Calculated properties

With a mean-field microkinetic model on RPBE//rev-vdW-DF2 (worse than guessing on published processes), we obtain for thermal ALD of ZrSi2 on Si-terminated ZrSi2(021) (axes c < a < b) from Zr(N(CH3)2)3Cp, then SiCl4, then H2 (doses: 10 Pa for 2 s then 100 Pa for 10 s then 100 Pa for 10 s, with 5 s purges) (remark: this model missed its lab check; the model has no sink for the precursor's carbon, so any that stays limits growth; no growth of ZrSi2; that may be false, as this functional puts deposition too far uphill) a net Si growth per cycle (100 °C) of 0.00 atoms/nm², a net Zr growth per cycle (100 °C) of 0.00 atoms/nm², a net Si growth per cycle (200 °C) of 0.00 atoms/nm², a net Zr growth per cycle (200 °C) of 0.00 atoms/nm², a net Si growth per cycle (300 °C) of 0.00 atoms/nm² and a net Zr growth per cycle (300 °C) of 0.00 atoms/nm². Calculations on Ti(CH₃)Cl₃/SiH₄/H₂ thermal ALD of Ti₅Si₃ (dosed in that order) on Si/Ti-terminated Ti₅Si₃(0001) (doses: 10 Pa for 2 s then 100 Pa for 10 s then 100 Pa for 10 s, with 5 s purges) with a mean-field microkinetic model on optB88-vdW//rev-vdW-DF2 (worse than guessing on published processes) (remark: this model missed its lab check; growth from the precursor alone may be false; the model has no sink for the precursor's carbon, so any that stays limits growth; saturation is unsure, as dense layers rebuild the surface; no growth of Ti5Si3, with solid C favoured; that may be false, as this functional puts deposition too far uphill; not yet steady) yield a net Si growth per cycle (200 °C) of 0.074 atoms/nm² and a net Ti growth per cycle (200 °C) of 0.00 atoms/nm².